First-principles data

| Compound | Space group | System | Functional | Remark | Result |
|---|---|---|---|---|---|
| orthorhombic UCdO4 | Cmmm, No. 65 | - | r2SCAN | - | compression modulus 133 GPa |
| tetragonal In3Cu2 | I4/mmm, No. 139 | - | r2SCAN+rVV10 | - | E_f 0.10 eV/atom |
| triclinic H8Si12C4O23F2 | P1, No. 1 | - | r2SCAN | - | density 2.17 g/cm3; energy above the lowest-energy combination of other phases 18 meV atom⁻¹; E_coh per atom 5.85 eV/atom |
| orthorhombic CuYS2 | Pnma, No. 62 | - | HSE06 | - | computed energy band gap 2.66 eV |
| rhombohedral ordered In0.5Al0.5Br3 | R3, No. 146 | - | r2SCAN+rVV10 | - | computed energy band gap 3.42 eV |
| orthorhombic ScBiS3 | Pnma, No. 62 | - | HSE06+D3 | - | computed direct gap E_g^dir 2.45 eV; computed band gap with SOC 1.82 eV; density 5.75 g/cm3 |
| AlVN2 | P63/mmc | - | r2SCAN | - | total magnetic moment per atom 0.00 Bohr magnetons per atom |
| cubic Ti3MnN4 | Pm-3m, No. 221 | H(i) defect | r2SCAN | - | E_b of one added H atom -2.14 eV; lattice volume expansion due to a single hydrogen interstitial 4.6 Å^3; Δμ_tot of the cell upon incorporation of a single H atom 0.05 Bohr magnetons |
| orthorhombic ZrCu2Rb2Te4 | C222, No. 21 | (010)-oriented surface | r2SCAN+rVV10 | - | E_surf 0.37 J m⁻² |
| LiHf2N3 | C2/m | - | r2SCAN | - | density 9.90 g/cm3; energy above the lowest-energy combination of other phases 44 meV atom⁻¹; E_coh per atom 6.51 eV/atom |
| HfSbN | R-3m | (0001) surface | r2SCAN | - | E_surf 0.04 J m⁻² |
| orthorhombic CuTmSrS3 | Cmcm, No. 63 | - | r2SCAN | 4f moments left out | total magnetic moment per atom 0.00 Bohr magnetons per atom |
| tetragonal TaCsN2 | I-42d, No. 122 | - | HSEsol | - | E_f -1.02 eV/atom |
| Ba3Ga2N4 | Pnna | - | r2SCAN | - | total magnetic moment per atom 0.00 Bohr magnetons per atom |
| B2 PdAl | Pm-3m | compare: structure | PBEsol against the same structure relaxed again | - | PBEsol energy relative to the lower-energy structure in its trial report 40 meV atom⁻¹ |
| Ca9CdO10 | Cmmm | - | G0W0 with the Bethe-Salpeter equation (from r2SCAN) | - | computed optical bandgap at the G0W0/BSE level 3.97 eV; computed exciton binding energy included in the optical gap 0.35 eV |
| triclinic K2ZnSbS4H | P-1, No. 2 | - | HSE06 | - | computed energy band gap 3.69 eV |
| hexagonal Hf4TlTe5 | P-6m2, No. 187 | - | r2SCAN+rVV10 | - | shear modulus of elasticity 43 GPa; modulus of elasticity 107 GPa |
| orthorhombic TaO5As | Pnma, No. 62 | - | r2SCAN | - | density 5.05 g/cm3; energy above the lowest-energy combination of other phases 9 meV atom⁻¹; E_coh per atom 5.79 eV/atom |
| rhombohedral ZrSc3N | R-3m, No. 166 | (0001)-oriented surface | r2SCAN | - | work function φ 3.77 eV |
| tetragonal CrMnN2 | P4/mmm, No. 123 | Vac(N)[0] defect, in the nitrogen-rich limit | r2SCAN | - | formation enthalpy 1.50 eV |
| orthorhombic HfTl2O3 | Cmcm, No. 63 | - | r2SCAN+rVV10 | - | E_f -2.11 eV/atom |
| IrOsSbTeS2 | Pca21 | - | HSE06 | - | computed direct gap E_g^dir 1.21 eV; computed band gap with SOC 0.99 eV |
| monoclinic SnHf2CaS6 | P2_1/m, No. 11 | - | r2SCAN+rVV10 | - | E_f -1.65 eV/atom |
| rhombohedral Ca4KP2I3 | R-3m, No. 166 | Se(I) defect | r2SCAN, against HSE06's band edges | - | acceptor energy level E_A measured from the top of the valence band 0.42 eV; ionisation energy of the defect's deepest level with respect to the closer band edge 0.42 eV |
| rhombohedral Hf2InS4 | R-3m, No. 166 | - | r2SCAN | - | E_f -1.49 eV/atom |
| GdSb17As6TeS35 | P1 | - | r2SCAN+rVV10 | - | computed energy band gap 1.47 eV |
| orthorhombic CoLuSi | Pnma, No. 62 | (201)-oriented surface | r2SCAN | - | E_surf 1.79 J m⁻² |
| rhombohedral ordered SnSe0.5S0.5 | R3m, No. 160 | - | r2SCAN+rVV10 | - | compression modulus 38 GPa |
| orthorhombic Ba3GeO | Pnma, No. 62 | - | r2SCAN+rVV10 | - | total magnetic moment per atom 0.00 Bohr magnetons per atom |
| trigonal GaBeCuSrSe4 | P3_1, No. 144 | As(Se) defect | the study of a defect (r2SCAN, along one configuration coordinate) | - | acceptor emission bandwidth at RT 0.27 eV; defect electron-phonon coupling strength (Huang-Rhys S) 7.3 |
| cubic CrZn26O27 | Fm-3m, No. 225 | - | r2SCANh | - | computed energy band gap 0.00 eV |